[r²SCAN+SOC] CaPd2GeSi (P4/nmm), neutral Ge-on-Pd antisite (4-fold site), 40-atom cell: DOS near EF (about ±0.4 eV) = 0.403 states/eV per atom
[r²SCAN+rVV10] Al1 Fe1 Sc1 (Amm2): DOS near EF (about ±0.4 eV) = 0.644 states/eV per atom, degree of spin polarisation around EF = -30.66 %, maximum atom-resolved spin moment = 2.542 μB
[DFT-PBEsol] P1 Pt3 Se4 Y8 (R-3m), neutral platinum interstitial, 32-atom cell: DOS near EF (about ±0.4 eV) = 0.573 states/eV per atom
[WC] N6 Ta1 Ti5 (C2/m), neutral titanium vacancy (site 2 of 3), 36-atom cell: DOS near EF (about ±0.4 eV) = 0.388 states/eV per atom
[DFT-HSE06] Cu3 Ni6 Sb1 Sn2 (P-3m1): DOS near EF (about ±0.4 eV) = 0.363 states/eV per atom
[r²SCAN+SOC] Mo1 S2 Se2 Ta1, iodine at the sulfur position (next to 2 Mo and 1 Ta) in a sheet, 1 in 12: DOS near EF (about ±0.4 eV) = 0.376 states/eV per atom
[r²SCAN+rVV10] Cr2 Mo1 (P63/mmc), neutral chromium vacancy (12-fold site), 36-atom cell: DOS near EF (about ±0.4 eV) = 1.219 states/eV per atom
[BEEF-vdW] Ga4 Ir2 Sc1 (R-3m), neutral gallium vacancy (11-fold site), 49-atom cell: DOS near EF (about ±0.4 eV) = 0.461 states/eV per atom
[DFT-HSE06] Ag6 Al1 Mg5 (C2/m), neutral aluminum-on-silver antisite (next to 6 Ag, 1 Al and 7 Mg), 24-atom cell: DOS near EF (about ±0.4 eV) = 0.236 states/eV per atom
[r²SCAN+rVV10] Ru4Rh5 (I4/mmm), Ni substituting for Rh (next to 8 Rh and 4 Ru), 1 in 15: DOS near EF (about ±0.4 eV) = 0.966 states/eV per atom
[mBEEF] Ga4 In1 Ir1 Y1 (P4/mmm), neutral indium-on-gallium antisite, 28-atom cell: DOS near EF (about ±0.4 eV) = 0.287 states/eV per atom
[r²SCAN+SOC] Mg1 Pt2 Sr1 Zn1 (I-4m2), neutral zinc-on-platinum antisite, 25-atom cell: DOS near EF (about ±0.4 eV) = 0.371 states/eV per atom